Computed values

Within HSE06, a (100)-cut slab of CoPt2Ni4 (≈8-Å-thick layer with the outermost Pt substituted by Pd, indices in the ordered crystal's lattice basis) (remark: doubtful) is found to have a work function φ of 4.14 eV.

Within PBEsol, a (010)-oriented CaMnF6 surface (C2/m, monoclinic) (slab thickness = 8.6 Å) is found to have a magnetization M of 0.38 μB per atom.

The (100) surface of RbAgHgTe2 (C2/m) (13.7 Å film) was studied in HSE06 (remark: doubtful: it includes the strain energy of another functional's geometry), where its surface energy per unit area equals 0.12 J/m2.

a (100)-oriented Rb2BaSn2Se4 surface (C2/m, monoclinic) (slab thickness = 8.1 Å) was studied in HSE12, where its calculated E_gap equals 2.34 eV.

BaMgBi2 (P4/nmm, tetragonal) was studied in PBE0, where its calculated E_gap equals 0.72 eV.

Within HSE06, zirconium on the hafnium site (Zr_Hf) (next to 1 C and 4 N) in Hf8C3N4 (C2/m, monoclinic) (1/16 substitution) is found to have a substitution energy E_sub of -0.14 eV.

Within r2SCAN, a neutral H interstitial in MgZn2SeTe2 (P3m1) (24-atom cell) (remark: doubtful: the moment doesn't fit the electron count, so bands are partly filled on this k-mesh) is found to have a total magnetization of the cell of 0.525 Bohr magnetons and a largest single-site spin moment (m_max) of 0.086 Bohr magnetons.

Within HSE06, Be8S7O (Imm2) is found to have a calculated E_gap of 3.78 eV.